hydroxylated (111)-oriented slab of bixbyite In2O3 with 3.4 bridged OH groups per nm², surface In atom (bonded to 5 O, and to O of the adsorbate; 1.4 Å below the adsorbate-free surface's top heavy atom; one of 2 alike) beside reacted hexafluoroacetylacetone (enol) (split into C5HF6O2 (on In) and H (on O)), 0.56 nm⁻² coverage
functional: r²SCAN+rVV10
remark: other products may be lower
smallest bonded In–O distance: 2.12 Å
maximum In–O bond length: 2.30 Å
r(In_surf–O_ads): 2.32 Å

a bilayer of PtSSe (Se-Pt-S from the bottom) on HfS2 in AbC BcA stacking, sites lettered from the bottom, anions in capitals, strained to a common lattice
functional: DFT-LDA
remark: not checked against measurements
stacking energy relative to AbC AbC: 26.05 meV per unit cell
vertical distance between the nearest atomic planes of adjacent layers: 2.972 Å
potential step ΔV (upper minus lower vacuum): -600.9 mV
interlayer shear mode (SM) frequency for rigid layers: 12.2 1/cm
rigid-layer breathing mode frequency: 29.7 1/cm

hydroxylated (001) surface of monoclinic HfO2 with 7.6 bridging OH groups per nm², surface O atom (bonded to 2 Hf, and to Hf of the adsorbate; level with the adsorbate-free surface's top heavy atom) beside reacted HfCp(NMe2)3 (turned into C11H24HfN3 (with H from the slab, on Hf and O)), 0.95 nm⁻² coverage
functional: r²SCAN ΔSCF on r²SCAN+rVV10 geometries
remark: its lab check passed, but had no case like this; other products may be lower
O 1s binding energy (referenced to the vacuum level of the adsorbate-free surface, calibrated to one measured line): 535.21 eV
O 1s BE shift from the substrate signal: -0.09 eV
initial-state O 1s chemical shift referenced to the substrate signal: -0.02 eV
screening component of the substrate-referenced oxygen 1s binding-energy shift: -0.07 eV

loss of one H atom from adsorbed CH3CH(CH3)OH to the Ru(0001) surface, leaving CH3C(CH3)OH* and H*, at an oxygen precoverage of 9.8 atoms per nm², supercell area of 1.02 nm²
functional: harmonic transition-state theory on RPBE//rev-vdW-DF2
remark: the barrier may be too high, as the path starts above the reactants' lowest state; the barrier may be too low, as DFT didn't follow the whole path; may be too fast, as any rise to the separated fragments isn't counted
log10 of the forward rate constant in s⁻¹ at 200 °C: -4.8
log10 of the forward rate constant in s⁻¹ at 300 °C: -1.7
log10 of the forward rate constant in s⁻¹ at 400 °C: 0.6
log10 of the reactive sticking coefficient at 300 °C, neglecting site blocking by the layer: -16.6

Ru2Si (Pnma, #62), (v_Ru + C_i) complex, vacancy on the 4c Ru site whose nearest neighbor is Si at 2.44 Å, in another hole beside the vacant site
functional: RPBE + defect scattering theory
remark: not checked against measurements; less reliable, as a host atom has left its site
direction-averaged residual resistivity per atomic percent in the dilute limit: 68.3 μΩ cm per at.%

pristine Si(001)(2×1), band of the Ge-H stretch of GeH2 bonded to Ge (one mode per cell) at the reacting site after the step Ge2H6(g) → Ge2H5* + H* (at the two atoms of one dimer (bare Ge and bare Ge)), 2.4 nm² surface cell
functional: r²SCAN+rVV10
remark: not checked against measurements; the product may have lower forms
IIR per cell (E ⊥ surface): 5.3 km/mol

AlN (P63mc), Y on Al's site at the threading mixed (a+c) dislocation, Burgers vector 1/3⟨11-23⟩, line along [0001], glide plane (1-100), lowest core structure found, one defect per 10.0 Å of line
functional: r2SCAN meta-GGA
remark: this method missed its lab check in Si; may not be converged with the cell's size
binding energy to the dislocation (positive = attractive) at a Fermi level 0.9 eV above the VBM: 2.66 eV
binding energy to the dislocation (positive = attractive) at a Fermi level 3.58 eV above the VBM: 3.11 eV

the gas-phase dissociative ionization e⁻ + FeF2(CO)2 → FeF(CO)2⁺ + F + 2 e⁻
functional: CCSD(T)//ωB97X-D3(BJ)
remark: not checked against measurements
Eth (thermochemical, 0 K): 12.26 eV